DFT results

With ωB97X-D3(BJ), we obtain for gaseous Rh(MeCp)⁻ (quartet, anion of: (methylcyclopentadienyl)rhodium) a shortest Rh-C distance (center to ligand) of 2.314 Å and a longest Rh-C distance (center to ligand) of 2.328 Å.

With PBE0-D3(BJ), we obtain for gaseous Rh(MeCp)(chd) (chd: 1,3-cyclohexadiene) a shortest Rh-C distance (centre to ligand) of 2.088 Å, a longest Rh-C distance (centre to ligand) of 2.264 Å, an intrinsic atomic orbital charge on the central Rh of 0.69 e and a Bader charge on the central Rh of 0.47 e.

Calculations on gaseous RhCp(CO)(CNMe) (name: carbonyl(cyclopentadienyl)(methyl isocyanide)rhodium) with ωB97X-D3(BJ) yield a shortest Rh-C distance (center to ligand) of 1.843 Å, a longest Rh-C distance (center to ligand) of 2.301 Å, a C-Rh-C angle of 90 degrees, a smallest C-Rh-Cp angle of 133 degrees and a largest C-Rh-Cp angle of 137 degrees.

With ωB97X-D3(BJ), we obtain for gaseous RhCp2⁻ (triplet, anion of: bis(cyclopentadienyl)rhodium) a shortest Rh-C distance (center to ligand) of 2.366 Å, a longest Rh-C distance (center to ligand) of 2.491 Å and a Cp-Rh-Cp angle of 180 degrees.